| compound | system | functional | remark | result |
|---|---|---|---|---|
| F-terminated m-HfO₂(1̄11) (18.3 F nm⁻²) | surface Hf atom (bonded to 3 O and 4 F, and to F of the adsorbate; 2.2 Å below the adsorbate-free surface's top heavy atom) beside reacted F2 (split into 2 × F (on Hf)), at a coverage of 0.76/nm² | HSE06 ΔSCF on r2SCAN+rVV10 geometries | its lab check passed, but had no case like this; the surface is metastable, as it has a lower form; other products may be lower; less sure for a transition metal in a compound | EB(Hf 4f7/2) − EB(substrate Hf 4f7/2) 1.30 eV |
| (0001)-oriented β-Si₃N₄ with surface concentrations of 6.0 × 10¹⁴ NH₂/cm² and 6.0 × 10¹⁴ NH/cm² | Hf atom (in C3H9HfO3; bonded to 3 O, and to 4 N of the surface) of the adsorbed product of the step N-H* + Hf(OMe)4 → N-Hf(OMe)3* + MeOH, at a coverage of 0.67/nm² | HSE06 ΔSCF on r2SCAN+rVV10 geometries | not checked against measurements; the product may have lower forms; less sure for a transition metal in a compound | core-level Hf 4f7/2 binding-energy shift (relative to Hf bonded to 4 O in gaseous Hf(OMe)4) -2.03 eV |
| (101) face of alpha-cristobalite SiO₂ carrying 4.9 hydroxyls per square nanometre as single silanols | Hf atom (in Cl3Hf; bonded to 3 Cl, and to 2 O of the surface) of the adsorbed product of the step O-H* + HfCl4 → O-HfCl3* + HCl, at a coverage of 0.61/nm² | HSE06 ΔSCF on r2SCAN+rVV10 geometries | not checked against measurements; the product may have lower forms; less sure for a transition metal in a compound | Hf 4f7/2 chemical shift referenced to the hafnium atom bonded to 4 Cl in the free HfCl₄ molecule -0.99 eV |